Calculated properties

Within optB88-vdW//rev-vdW-DF2, the reaction CH3CHCH* → CH3CCH* + H* on Si-terminated MnP-type RhSi(011) (axes b < a < c) (remark: not checked against measurements) is found to have a reaction energy with each species adsorbed separately of 0.11 eV.
Within B2GP-PLYP-D3(BJ)//ωB97X-D3(BJ), the gas-phase EI fragmentation pathway HfCl₂ + e⁻ → HfCl + Cl⁺ + 2e⁻ (remark: not checked against measurements; spin-contaminated) is found to have a thermochemical threshold at 0 K of 18.13 eV.
A Zn atom (neighbours O at 1.94, 2.05 and 2.09 Å; H at 1.54 Å; nearest metal Ga at 2.70 Å; 1.54 Å from the defect) at an O vacancy holding one H (charge -1; as H on metal; the missing O was bonded to 2 In and 2 Zn; nearest metals In at 1.7 Å, Zn at 1.8 Å, In at 2.1 Å, Zn at 2.3 Å and Ga at 3.4 Å) in InGaZnO₄ (amorphous, low density, 5.24 g/cm³) was studied in LAK ΔSCF on r2SCAN geometries (remark: not checked against measurements; a learned potential made the glass; it may ionize in a larger cell; metals trap two of the electrons, and in HSE06 such forms are almost never as stable as charge +1; without the cell's charged background, about 0.2 eV higher per unit of positive charge), where its Zn 2p core-level binding energy shift relative to the Zn average in the defect-free film equals -0.59 eV.
Within transition-state theory on RPBE//r2SCAN+rVV10, the reaction O-H* + InCl3 → O-InCl2* + HCl (first ligand exchange) on hydroxylated rutile SnO₂(110) (4.7 terminal OH nm⁻², 4.7 bridging OH nm⁻²) (1.29 nm² cell) (remark: r2SCAN+rVV10 missed its lab check on barriers; other bonds change too; sensitive to the slab's thickness; the products lie above the transition state) is found to have a common logarithm of the barrier-crossing frequency per free site, in s⁻¹, from the gas at 1 Torr and 300 °C of -4.3, a common logarithm of the barrier-crossing frequency per free site, in s⁻¹, from the gas at 1 Torr and 400 °C of -3.6, a log10[k(100 °C)/s⁻¹], starting from the adsorbed state of 0.6, a log10[k(200 °C)/s⁻¹], starting from the adsorbed state of 3.2, a log10[k(300 °C)/s⁻¹], starting from the adsorbed state of 4.8 and a log10[k(400 °C)/s⁻¹], starting from the adsorbed state of 5.9.
Within HSE06, the V_Ga–Fᵢ complex in wurtzite gallium nitride [P6₃mc, hexagonal] (charge +1, spin 3/2, about C3v symmetry, nucleus: Ga with 4 N at 1.92 to 1.94 Å, 1.92 Å from the atom with the most spin, mean of 6 alike) (remark: a state with opposed spins is lower; the ground state is unsure; the isotropic part lacks core polarization) is found to have a principal value of A(⁶⁹Ga) closest to zero of -34.5 MHz, a ⁶⁹Ga principal hyperfine coupling constant (second largest in magnitude) of -35.5 MHz and a largest-magnitude principal value of the ⁶⁹Ga hyperfine tensor of -35.7 MHz.
Within r2SCAN, an In atom (with a share of the trapped electrons; neighbours O at 2.16, 2.19, 2.22 and 2.28 Å; nearest metal Zn at 2.77 Å; 1.89 Å from the defect) at an O vacancy (charge 0; the missing O was bonded to 2 In and 2 Zn; nearest metals Zn at 1.5 Å, In at 1.9 Å, In at 2.4 Å, Zn at 2.6 Å and Zn at 3.0 Å) in a-InZnO (In:Zn = 1:3) (remark: such values missed their lab check, which had only other elements; a learned potential made the glass; it may ionize in a larger cell; includes a lasting rearrangement of the glass) is found to have a C_Q(¹¹⁵In) of 291 MHz and a η (EFG) of 0.57.
Within HSE06 (partly with r2SCAN force constants) + T-matrix and Boltzmann transport, Cd_Si in 3C-silicon carbide [F-43m, cubic] (charge +1, 3 unpaired electrons, no free-carrier scattering, 1e20 defects/cm³) (remark: the same calculation in r2SCAN missed its lab check on dopants that give free carriers; the defect's scattering is probably a little low; leaves out scattering by the defect's spin or reorientation; may not be converged in the phonon mesh; from a small supercell, whose images affect the defect strongly) is found to have a lattice contribution to the thermal conductivity at 200 K of 249 W m⁻¹ K⁻¹, a lattice contribution to the thermal conductivity at 400 K of 164 W m⁻¹ K⁻¹ and a lattice contribution to the thermal conductivity at 600 K of 123 W m⁻¹ K⁻¹.
An In atom (with a share of the trapped electrons; neighbours O at 2.07, 2.13, 2.17 and 2.34 Å; nearest metal Ga at 2.88 Å; 1.51 Å from the defect) at an O vacancy (charge 0; the missing O was bonded to 2 In and 1 Ga; nearest metals In at 1.5 Å, In at 1.8 Å, Ga at 1.9 Å, Ga at 3.5 Å and In at 3.6 Å) in a-InGaO (In:Ga = 2:1) was studied in HSE06 on r2SCAN geometries (remark: such values missed their lab check, which had only other elements; a learned potential made the glass; the sign means little, as η is near 1), where its C_Q(¹¹⁵In) equals -208 MHz and its η (EFG) equals 0.89.
Within DD-r2SCAN, O_As in CuAu-I ordered GaInAs₂ (an ordered alloy, in its lowest form at each charge) (remark: not checked against measurements) is found to have a relaxation volume in charge state +1 with the Fermi level at the valence band maximum of -11.7 Å^3, a V_rel (q = +1, E_F = CBM) of 4.2 Å^3, a gradient of formation energy against tensile biaxial strain, (001) plane, charge +1, p-type limit (E_F at VBM) of -9 meV/%, a minimum strain derivative of the defect formation energy over orientations, uniaxial tension along [100] of the tetragonal cell, charge state +1, Fermi level at the VBM of -50 meV/% and a strain coefficient of the formation energy (tension positive) for uniaxial loading along [100] of the tetragonal cell with free lateral relaxation, most positive over orientations, charge +1, Fermi level at E_V of 41 meV/%.
The reaction O-H* + HfCp2Cl2 → O-Hf(C5H5)Cl2* + CpH (HfCp2Cl2 = dichlorobis(cyclopentadienyl)hafnium) on hydroxylated m-ZrO₂(-111), bridging OH coverage 4.5 nm⁻² (1.33 nm² cell) was studied in ωB97M-V//r2SCAN+rVV10 (remark: not checked against measurements; other bonds change too; the gaseous product is hardly bound there), where its energy of the adsorbed products relative to the separated reactants equals -0.92 eV.
Within CCSD(T)//ωB97X-D3(BJ), the gas-phase ion-pair formation e⁻ + Al(iPr)Cl → AlCl⁻ + iPr⁺ + e⁻ (remark: not checked against measurements) is found to have a thermochemical threshold at 0 K of 8.31 eV.
wurtzite-structure Al₀.₆₇Sc₀.₃₃N with 16.7% of its cation sites occupied by B ((0001) film at +1% biaxial strain, one quasi-random Al24Sc16B8N48 cell, uniform polarization reversal through the layered hexagonal structure) was studied in LDA, where its ½ΔP on switching, c-axis component equals 90.4 μC/cm².